DFT results

We ran ωB97M-V//ωB97X-D3(BJ) on gaseous SiCl(SH) (name: chloro(sulfanyl)silicon) and found that its change in the cation's energy on relaxing from the neutral's geometry is -0.37 eV and its change in the anion's energy on relaxing from the neutral's geometry is -0.29 eV.

We ran r2SCAN on a Zn atom (bonded to 3 O; 3.86 Å from the defect) at an O vacancy holding one H (charge -1; as H on metal; the missing O was bonded to 4 Zn; nearest metals Zn at 1.7 Å, Zn at 2.1 Å, Zn at 2.2 Å, Zn at 2.7 Å and Ga at 3.1 Å) in amorphous oxide of Ga and Zn in the atomic ratio 1:5 (remark: such values missed their lab check; a learned potential made the glass; it may ionize in a larger cell; metals trap two of the electrons, and in HSE06 such forms are almost never as stable as charge +1) and found that its quadrupole coupling C_Q of ⁶⁷Zn is 45.3 MHz and its field-gradient asymmetry η is 0.87.

When gaseous PCl2Br⁻ (doublet, anion of: bromodichlorophosphine) is calculated with ωB97X-D3(BJ), the highest Hirshfeld spin population on one Cl atom is 0.11 and the Hirshfeld spin population on the Br atom is 0.06.

We ran LAK on La2CuGe6 (space group Amm2) (at the r2SCAN equilibrium geometry, lattice constants ordered b < a < c) and found that its ballistic conductance per area (across the (001) plane) is 0.179 ×10¹⁵ S/m², its ballistic conductance per area (across the (100) plane) is 0.316 ×10¹⁵ S/m², its ballistic conductance per area (across the (010) plane) is 0.346 ×10¹⁵ S/m², its ballistic conductance per area (across the (110) plane) is 0.311 ×10¹⁵ S/m², its ballistic conductance per area (across the (101) plane) is 0.314 ×10¹⁵ S/m² and its ballistic conductance per area (across the (011) plane) is 0.343 ×10¹⁵ S/m².